- samarium manganese nitride Sm2MnN2 (No. 139): r²SCAN V/N 16.2 Å^3/atom
- V5ReN3 (Cm): r²SCAN current spin polarization P (majority minus minority) 0.00 %, ħω_p (minimum over directions) 3.29 eV, maximum plasma frequency over all directions 3.91 eV, resistivity scaling figure of merit ρ_0 × λ 10.3 10⁻¹⁶ Ω m², resistivity–mean free path product along the most favorable axis 8.5 10⁻¹⁶ Ω m², ρλ along the worst axis 11.9 10⁻¹⁶ Ω m²
- Li2CaTiO4 (I-42m): HSE V/N 11.2 Å^3/atom
- BaCa2MgCd5AsP5 (No. 8): DD-r2SCANH with spin-orbit coupling energy by which the lowest direct gap exceeds the band gap with the DD-r2SCANH functional 0.00 eV
- Mg-Au compound Mg2Au (No. 129): r2SCAN, for the best-conducting or the mean polarisation energy of the lowest-lying plasmon mode for the most conducting or the mean polarization 9.61 eV
- Co-Ni-Cu compound CoNiCu2 (No. 187): r²SCAN density ρ 9.18 g/cm³, energy relative to competing phases 103 meV/atom, cohesive energy E_c 4.20 eV per atom, DOS at E_F 0.53 per eV per atom
- strontium vanadium oxide SrV2O4 (No. 20), element: Sr: harmonic phonons in HSE06 (with PBEsol+U's Born charges) lowest HSE06 optical phonon frequency at Γ (negative if imaginary) 120 cm⁻¹, ω_max(Γ) (HSE06, no LO-TO splitting) 675 cm⁻¹, lowest phonon frequency at cell-doubling wavevectors (HSE06, negative if imaginary) 68 cm⁻¹, HSE06 imaginary soft-mode frequency (most negative value, 0 if none) 0 cm⁻¹, highest HSE06 phonon frequency 705 cm⁻¹, average phonon frequency (HSE06) 350 cm⁻¹
- magnesium indium tin nitride MgIn2SnN4 (No. 31), (230)-oriented surface: r2SCAN+rVV10 γ_surf 1.75 J/m²
- DyYO2S (No. 156): r²SCAN density ρ 6.39 g/cm³, energy relative to competing phases 0 meV/atom
- RuPtIn2 (Fm-3m): r2SCAN+rVV10 maximum on-site magnetic moment 0.70 μB, saturation magnetization 0.00 T, magnitude of the spin polarization at the Fermi level 0.00 %, E(lowest non-FM order) − E(FM) -25 meV per magnetic atom
- tristrontium silicate (No. 130), (111)-oriented surface: r²SCAN γ_surf 1.11 J/m²
- Pb4Sn2Sb2O13 (No. 20): HSE calculated bandgap energy 2.41 eV
- cesium silver selenide CsAgSe (No. 63), (130)-oriented surface: r2SCAN+rVV10 γ_surf 0.40 J/m²
- Hf2TeO6 (No. 14): r2SCAN+D4 density ρ 8.42 g/cm³
- B2O3 (Imm2): HSE ΔH_f -2.42 eV per atom [experiment: B2O3 (phase not stated): formation enthalpy = -1273.5 kJ/mol, or -2.6398 eV/atom (298.15 K)]
- potassium aluminum arsenide K6AlAs2 (No. 72), (100)-oriented surface: r²SCAN γ_surf 0.19 J/m²